We ran LDA on Be-Hf co-doped wurtzite GaN with 16.7% Be and 16.7% Hf on the cation sites (no applied stress, one SQS realization with cell contents Ga32Be8Hf8N48) (remark: not checked against measurements) and found that its piezoelectrically stiffened longitudinal sound velocity along the c axis is 6.76 km/s.
We ran r²SCAN on HSE06 geometries on the (B_C + Ga_Si) complex in 4H-SiC (4H polytype, charge -1, spin 1/2, on the hexagonal site of Si and the quasi-cubic site of C, about Cs symmetry, nucleus: B with 3 Si at 1.91 Å and 1 Ga at 2.12 Å, part of the defect and with the most spin) and found that its nuclear quadrupole coupling constant of ¹¹B is 2.43 MHz and its Voronoi spin population of the atom is 0.413 electrons.
When an O atom (bonded to 2 Ga and 1 Zn; 3.11 Å from the defect) at an O vacancy holding one H (charge -1; as H on metal; the missing O was bonded to 1 In, 1 Ga and 1 Zn; nearest metals Ga at 1.6 Å, In at 1.9 Å, Zn at 1.9 Å, Ga at 3.2 Å and In at 3.5 Å) in amorphous phase of InGaZnO4 (3 K/ps quench) is calculated with r2SCAN (remark: such values missed their lab check; a learned potential made the glass; metals trap two of the electrons, and in HSE06 such forms are almost never as stable as charge +1; includes a lasting rearrangement of the glass; the sign means little, as η is near 1), the ¹⁷O NMR quadrupolar coupling parameter C_Q is -4.98 MHz and the ηQ is 0.94.
When Be/Sn co-doped zinc-blende GaN (4.17% Be and 4.17% Sn, as fractions of cation sites) (no applied stress, one SQS realization with cell contents Ga44Be2Sn2N48) is calculated with HSE06 on r²SCAN+rVV10 geometries (remark: not checked against measurements), the relative energy with respect to the wurtzite phase is 26.2 meV per formula unit.